Calculated properties

Crystal; Space group; System; Theory; Result
tetragonal AuCo2MnN; P4/mmm, tetragonal; cell parameters taken from MnCo2CuN; HSE; calculated electronic band gap 0.00 eV
Li2GeSe3; Imm2; -; LDA; wavenumber of the lowest-lying optical phonon at the Brillouin zone centre (negative if imaginary) 35.60 cm⁻¹